crystal & system & functional & remark & result \\
\hline
InGaZnO4 (amorphous, quench rate = 270 K/ps) & Zn atom (bonded to 4 O; 3.17 Å from the defect) at interstitial H (charge +1; as a hydroxyl; nearest metals In at 2.6 Å, In at 2.7 Å, In at 2.8 Å, Ga at 2.8 Å and Zn at 2.9 Å) & LAK on r2SCAN geometries & such values missed their lab check; a learned potential made the glass; includes a lasting rearrangement of the glass; the sign means little, as η is near 1 & QCC C_Q for Zn-67 -18.5 MHz \\
CHCH2CCCH on Rh(211) & - & RPBE//rev-vdW-DF2 & the same calculation in rev-vdW-DF2 missed its lab check & E_form using CH4 gas and H2 gas as references 6.73 eV \\